## the reaction SiH3F* → SiH3* + F* on Si-terminated Mo5Si3(110)
optB88-vdW//rev-vdW-DF2 results
remark: the same calculation in rev-vdW-DF2 missed its lab check; it probably has a faster way to split
activation barrier relative to the adsorbed reactant: 1.26 eV
apparent activation energy relative to the gas-phase reactant: 0.13 eV

## cleavage of oxygen from surface-bound WO2, with WO and O both staying adsorbed, on tetragonal WSi2(112) terminated by silicon
optB88-vdW//rev-vdW-DF2 results
remark: the same calculation in rev-vdW-DF2 missed its lab check; the surface itself rearranges
activation barrier relative to the adsorbed reactant: 1.37 eV

## the reaction Al(N(CH3)2)(EtCp)* → Al(N(CH3)2)* + (EtCp)* on Al/Ir-terminated IrAl(110)
rev-vdW-DF2 results
remark: this method missed its lab check
activation barrier relative to the adsorbed reactant: 0.41 eV

## reaction MeCpH* → (MeCp)* + H* on Rh(211), MeCpH: 1-methylcyclopentadiene
RPBE//rev-vdW-DF2 results
activation barrier relative to the adsorbed reactant: 0.78 eV
apparent activation energy relative to the gas-phase reactant: -0.62 eV

## CH3CH2CH2CH* → CH3CH2CH2C* + H* on Al/Rh-terminated RhAl(110)
r2SCAN+rVV10//rev-vdW-DF2 results
remark: the same calculation in rev-vdW-DF2 missed its lab check
activation barrier relative to the adsorbed reactant: 0.62 eV

## the reaction CH3CH2CH2CH2* → CH3CH2CH2CH* + H* on Co(0001)
r2SCAN+rVV10//rev-vdW-DF2 results
remark: the same calculation in rev-vdW-DF2 missed its lab check
activation barrier relative to the adsorbed reactant: 0.78 eV

## HCHO* → HCO* + H* on Mo(110)
r2SCAN+rVV10//rev-vdW-DF2 results
remark: the same calculation in rev-vdW-DF2 missed its lab check
activation barrier relative to the adsorbed reactant: 0.43 eV
apparent activation energy relative to the gas-phase reactant: -2.25 eV

## elementary step SiBr3N(CH3)2* + * → N(CH3)2* + SiBr3* on Si-terminated TiSi2(111) in the C54 phase
rev-vdW-DF2 results
remark: this method missed its lab check; a lower path, on which other bonds change too, may exist; only an estimate, as no saddle converged; further bonds break past the saddle
activation barrier relative to the adsorbed reactant: 0.99 eV
apparent activation energy relative to the gas-phase reactant: 0.26 eV